First-principles data

When the (001) face of tristrontium aluminate (space group I4/mmm, no. 139) is calculated with the study of adsorption in HSE06 (starting from r2SCAN's structures), the E_ads of H2O (HSE06) is -0.67 eV.

We ran the study of adsorption in HSE06 (starting from r2SCAN's structures) on the (10-14) face of CaVO2 (space group R-3m, no. 166) and found that its E_ads of H2O (HSE06) is -0.64 eV, its E_ads of NH3 (HSE06) is -0.54 eV and its HSE06 adsorption energy difference (H2O minus NH3) is -0.10 eV.

We ran the study of adsorption in HSE06 (starting from r2SCAN's structures) on the (111) face of double perovskite Ba2NiMoO6 and found that its E_ads of H2O (HSE06) is -0.57 eV.